First-principles data

formula, space group, case, method, result
GaAlAsSb, P3m1, -, MACE-MPA-0+D3(BJ) (machine-learned potential), volume per atom 25.5 Å^3/atom
BiSbSeTe2(010), #8, 4.2 Å film, WC, calculated lowest direct band-gap energy E_dir 1.501 eV
Ni2CuSn(100), #40, 6.5 Å film, PBE, DOS within ~0.2 eV of E_F 0.705 states/eV per atom
ordered Zr0.75Ti0.25N, #123, "Pb on the Zr site (PbZr) (site 1 of 2), under +0.75% of biaxial strain in the (001) plane, 1 in 12", PET-MAD-S 1.6 (machine-learned potential), substitution energy E_sub 6.47 eV